Calculated properties

Task: estimate the r²SCAN, of the electrons alone, at long wavelengths result for trigonal CsHg2Cl5 in P31m, no. 157.
Answer: birefringence 0.010 and refractive index 1.805

Task: estimate the linear response in PBEsol result for cubic LiPdBi in F-43m, no. 216.
Answer: electron-phonon coupling λ 0.55

Task: estimate the r²SCAN+rVV10 result for rhombohedral MgGa2Se2S2 in R-3m, no. 166.
Answer: volume 22.1 Å³ per atom

As measured, Sr(N3)2 (Fddd) has a density of 2.73 g/cm³.
Task: estimate the r2SCAN meta-GGA result for Sr(N3)2 in I4/mcm.
Answer: density 2.69 g/cm³, energy above competing phases 111 meV/atom and cohesive energy 4.54 eV/atom

Q: What does r²SCAN, from the optical spectrum give for Y2Pt in Pnma?
A: The plasma energy of the free electrons is 2.51 eV.

Task: estimate the r²SCAN+rVV10 result for trigonal Pb5Al2Te8 in P-3m1, no. 164.
Answer: magnetic moment 0.00 μB per atom

Task: estimate the r2SCAN meta-GGA result for D022 TaNi3.
Answer: magnetic moment 0.00 μB per atom

Q: What does DD-r²SCANH with spin-orbit coupling give for rhombohedral SrZrN2 in R-3m, no. 166?
A: The calculated band gap is 1.23 eV.

Task: estimate the r²SCAN, Reuss's bound at 300 K result for rhombohedral NbB2 in R-3m, no. 166.
Answer: Reuss bulk modulus at 300 K by r2SCAN 273 GPa

Q: What does r2SCAN meta-GGA give for tetragonal YBi(PO4)2 in I-4m2, no. 119?
A: The highest vibration at Γ, without the longitudinal shift is 1055 cm⁻¹, the strongest Raman line between 120 and 400 cm⁻¹ is 268 cm⁻¹, the scattering efficiency of the strongest Raman line between 120 and 400 cm⁻¹ is 19.1 10⁻⁹ per cm and steradian, the scattering efficiency of all the Raman lines between 120 and 400 cm⁻¹, longitudinal ones aside is 35.0 10⁻⁹ per cm and steradian and the share of the strongest Raman line between 120 and 400 cm⁻¹ in the spectrum's area is 9 %.

Task: estimate the r2SCAN meta-GGA result for tetragonal Nb6AlTe in P4/nmm, no. 129.
Answer: magnetic moment 0.00 μB per atom

Task: estimate the r2SCAN meta-GGA result for filled skutterudite SrRu4As12.
Answer: magnetic moment 0.00 μB per atom

Task: estimate the GGA-PBE result for cubic NaPd3H in Pm-3m, no. 221.
Answer: volume 13.5 Å³ per atom

Q: What does r²SCAN+rVV10 give for rhombohedral CdSb8As in R-3m, no. 166?
A: The formation energy is 0.06 eV per atom.

Q: What does HSE06 hybrid DFT give for triclinic Ba(SH)(SeH) in P-1, no. 2?
A: The calculated least direct gap is 4.21 eV.

Q: What does r2SCAN meta-GGA give for cubic Y2MgRh in Fm-3m, no. 225?
A: The magnetic moment is 0.00 μB per atom.

Q: What does r²SCAN+rVV10 give for K4H in P-3m1?
A: The formation energy is -0.05 eV per atom.

Q: What does GGA-PBEsol give for tetragonal CrIrPtBe in P4mm, no. 99?
A: The largest atomic moment is 1.64 μB, the magnetisation is 0.00 T, the size of the spin polarisation at Fermi level is 0.0 % and the lead of parallel spins over the best other order is -80 meV per magnetic atom.

Q: What does r2SCAN meta-GGA give for LuOF in R-3m?
A: The electronic permittivity is 3.07.

Task: estimate the Slack's formula on r²SCAN+rVV10's elastic constants result for rhombohedral Cs2K2ZnP2 in R-3m, no. 166.
Answer: lattice thermal conductivity at 300 K by Slack's formula 0.9 W/(m K)

Q: What does r²SCAN, of the electrons alone, at long wavelengths give for trigonal K3V5O14 in P31m, no. 157?
A: The refractive index is 2.025 and the birefringence is 0.505.

Q: What does HSE06 hybrid DFT give for cubic Cs3BiF6 in Fm-3m, no. 225?
A: The formation energy is -2.66 eV per atom.

Q: What does r2SCAN meta-GGA give for rhombohedral Bi2ZnPdO6 in R3, no. 146?
A: The density is 9.00 g/cm³ and the cohesive energy is 3.82 eV/atom.

Q: What does r2SCAN meta-GGA give for Na3Sc(BO3)2 in P21/c?
A: The density is 2.79 g/cm³, the energy above competing phases is 9 meV/atom and the cohesive energy is 5.72 eV/atom.